BLYP+D3(BJ) gives a neutral O monovacancy (V_{O}) (site 1 of 6) in CdZn2O3 [No. 6] (calculated in a cell of 24 atoms) a theoretical widest band gap in the vicinity of the Fermi level of 1.175 eV and a theoretical E_gap (HOMO-LUMO) of 1.175 eV.